DFT results

## BiCr2GaS6 [P2_1/m, #11], at 600 kelvin
r2SCAN results
median velocity of phonons carrying heat along the best-conducting direction: 1.8 km/s
median lifetime of the phonons responsible for heat conduction along the easiest heat-flow direction: 6.0 ps

## BaO6PtTe [P312, #149], at 600 kelvin
r2SCAN results
median velocity of phonons carrying heat along the best-conducting direction: 2.0 km/s
median lifetime of the phonons responsible for heat conduction along the easiest heat-flow direction: 5.5 ps

## BaFMgP [P4/nmm, #129], at 300 kelvin
r2SCAN results
median velocity of phonons carrying heat along the best-conducting direction: 1.7 km/s
median lifetime of the phonons responsible for heat conduction along the easiest heat-flow direction: 7.8 ps

## SrAgF4 [C2/m], at 300 K
r2SCAN results
median speed of heat-carrying phonons along the lowest-κ direction: 1.4 km/s
median phonon lifetime (heat-carrying modes, minimum-κ direction): 8.8 ps

## Ba2MgAsP [Cmc21], at 600 K
r2SCAN+rVV10 results
median speed of heat-carrying phonons along the lowest-κ direction: 1.7 km/s
median phonon lifetime (heat-carrying modes, minimum-κ direction): 12 ps

## As2CuO2Y2Zn [P-4m2, #115], at 300 kelvin
r2SCAN results
median velocity of phonons carrying heat along the best-conducting direction: 2.0 km/s
median lifetime of the phonons responsible for heat conduction along the easiest heat-flow direction: 3.4 ps

## H4MgSr [Cmc2_1, #36], at 300 kelvin
r2SCAN results
median velocity of phonons carrying heat along the best-conducting direction: 2.9 km/s
median lifetime of the phonons responsible for heat conduction along the easiest heat-flow direction: 3.0 ps

## Ni5O8 [C2/m], at 300 K
r2SCAN+U results
median speed of heat-carrying phonons along the lowest-κ direction: 2.5 km/s
median phonon lifetime (heat-carrying modes, minimum-κ direction): 40 ps

## MnS3Sr2 [Pnma, #62], at 300 kelvin
r2SCAN results
median velocity of phonons carrying heat along the best-conducting direction: 1.8 km/s
median lifetime of the phonons responsible for heat conduction along the easiest heat-flow direction: 5.8 ps

## cadmium dibromide [R-3m, #166], at 300 kelvin
r2SCAN+rVV10 results
median velocity of phonons carrying heat along the best-conducting direction: 1.3 km/s
median lifetime of the phonons responsible for heat conduction along the easiest heat-flow direction: 6.1 ps

## Tl2HfSe3 [P21/m], at 300 K
r2SCAN+rVV10 results
median velocity of phonons carrying heat along the best-conducting direction: 1.2 km/s
median lifetime of the phonons responsible for heat conduction along the easiest heat-flow direction: 6.3 ps

## strontium titanium oxide [P2_1/m, #11], at 300 kelvin
r2SCAN results
median speed of heat-carrying phonons along the lowest-κ direction: 2.4 km/s
median phonon lifetime (heat-carrying modes, minimum-κ direction): 14 ps